r²SCAN gives KRh4Ga2Bi2 (P4/mmm) a bulk modulus B0 of 51 GPa.
HSE06 predicts that In2Te5 (I4/m) has a calculated Eg (direct) of 1.58 eV and a calculated band gap in the presence of spin-orbit coupling of 1.46 eV.
r²SCAN predicts that KC2Sb (Immm) has an average volume per atom of 22.1 A^3/atom.
r²SCAN gives the (201) surface of Mg3Ni2 (P4/mbm) (no spin) a surface energy γ of 1.04 J m⁻².
r²SCAN gives CaBi2O6 (P42/mnm) a formation energy of -1.45 eV atom⁻¹.
r²SCAN+U predicts that Li2NiO3 (C2/m) has a formation energy of -1.60 eV atom⁻¹.
r²SCAN gives the (001) surface of LaTh (P4/mmm) (remark: on the La side of (001), next to La) a r²SCAN barrier height Eb for dissociative chemisorption of gaseous CH4 of 0.87 eV, an Ea(CH4* dissociation, r2SCAN) of 0.94 eV and a transition-state (TS) energy for CH4 splitting at the r2SCAN level of 0.87 eV.
r²SCAN gives CsPt4Si4 (I4/m) a ρ of 10.05 g/cm^3, a decomposition energy ΔEd (compound minus competing phases) of -25 meV atom⁻¹, a cohesive energy of the solid of 5.34 eV atom⁻¹ and a N(EF) of 0.13 per eV per atom.
r²SCAN+U predicts that Mn2InSbO6 (P1) has a magnetic moment of 0.00 μ_B/atom.
r²SCAN gives the (311) surface of ordered Sn0.0625Ge0.5625Si0.375 (F-43m) a surface energy γ of 1.23 J m⁻².
HSE06 gives Y13HfGe7Se7 (C2) a formation energy of -1.55 eV atom⁻¹.
r²SCAN predicts that the (0001) surface of Hf2TiAlB4 (P63/mmc) has a surface energy γ of 2.01 J m⁻².
r²SCAN predicts that La3BiO3 (Pnnm) (elements: metals) has a ΔE for the lowest-energy site swap of two unlike atoms of 4.96 eV.
r²SCAN+rVV10 predicts that the (10-17) surface of TlDyTe2 (R-3m) has a surface energy γ of 0.43 J m⁻².
In experiments on GaTe (monoclinic, C2/m), the density is 5.44 g/cm³. r²SCAN+rVV10 gives hexagonal GaTe a ρ of 5.41 g/cm^3 and a cohesive energy of the solid of 3.18 eV atom⁻¹.
r²SCAN gives the (121) surface of TaWMoAl (Pmmm) a surface energy γ of 2.93 J m⁻².
band alignment in G0W0 (on r²SCAN's bands) predicts that the (001) surface of KLiDy2Mo4O16 (C2/c) (remark: 4f levels left out) has an IP (G0W0, most stable surface) of 7.58 eV and an electron affinity from one-shot GW of 2.23 eV.
PBE0 gives CaCdW2O8 (C2/m) a calculated Eg (direct) of 6.77 eV, a ρ of 5.42 g/cm^3 and a decomposition energy ΔEd (compound minus competing phases) of 35 meV atom⁻¹.
r²SCAN predicts that Ni4Al5S (I4/mmm) has a shear elastic modulus of 38 GPa and an E of 89 GPa.
r²SCAN+rVV10 gives NiAs-type VTe (P63/mmc) a ρ of 6.58 g/cm^3, a decomposition energy ΔEd (compound minus competing phases) of -61 meV atom⁻¹ and a cohesive energy of the solid of 4.35 eV atom⁻¹.
r²SCAN predicts that SrCu2MnN2 (P4/nmm) has a max. atomic moment of 2.51 μB, a magnetisation μ0M of 0.00 T, a magnitude of the spin polarisation P at the Fermi energy of 0.00 % and an E(lowest non-FM order) − E(FM) of -26 meV per magnetic atom.
r²SCAN predicts that Er2OS2 (Pnma) (remark: 4f moments left out) has a magnetic moment of 0.00 μ_B/atom.
r²SCAN+rVV10 predicts that Pd3Se6S2 (R-3) has a bulk modulus B0 of 68 GPa.
the study of a defect in HSE06 (with r²SCAN's lattice and size correction) gives a hydrogen interstitial defect in Zn2Be3Te5 (Cmc21) a donor ionisation energy EC − ED calculated with HSE06 of 2.02 eV, a HSE06 defect acceptor level above the VBM of 0.51 eV, a deepest defect level from the nearest band edge (HSE06) of 0.51 eV and an E_f(H_i⁺, EF = E_VBM) from HSE06 referenced to H2(g) of 1.55 eV.
r²SCAN+rVV10 gives Na2Ba2Te3 (I213) a formation energy of -1.55 eV atom⁻¹.
r²SCAN gives a neutral copper vacancy in K3CuGeSi3 (Pmn21) a change in total supercell magnetisation on introducing a vacancy of 0.00 μB.
r²SCAN gives YFe5Sn (P4/nmm) (remark: the magnetic order is undecided) a magnetic moment of 0.00 μ_B/atom.
r²SCAN predicts that the (10-11) surface of Pt7RhO15F (P31) (remark: may be polar) has a surface energy γ of 1.51 J m⁻².
r²SCAN+rVV10 predicts that Ba4CaSiOTe2 (I4/mcm) has a ρ of 4.75 g/cm^3, a decomposition energy ΔEd (compound minus competing phases) of 184 meV atom⁻¹ and a cohesive energy of the solid of 4.29 eV atom⁻¹.
r²SCAN+rVV10 predicts that BaBi2Ru8O24 (P21/m) has an average volume per atom of 13.4 A^3/atom.
r²SCAN predicts that CuZr4Se4S4 (F-43m) has a bulk modulus B0 of 64 GPa.
r²SCAN gives PaIrSi (F-43m) a formation energy of -0.70 eV atom⁻¹.